A sheet of MgZnBi (space group C2/m, monoclinic) (1 layer) was studied in HSE06+D3(BJ), where its calculated band gap equals 0.0 eV.

Within HISS, the Sn_Ge defect in Ca2Cu3Ge (space group P63/mmc, hexagonal) (1 in 6) is found to have a D(E) averaged from about 0.4 eV below to about 0.4 eV above EF of 0.329 states/eV per atom.

Within EAM (force field), the (001) surface of TiNi2Cu (space group Pmmn) (13.1 Å film) is found to have a surface energy of 1.7 J/m².

A neutral Sn vacancy in Mg3Ag3Sn (space group P63/m) (28-atom cell) was studied in DFT (PBEsol), where its D(E) averaged from about 0.4 eV below to about 0.4 eV above EF equals 0.330 states/eV per atom.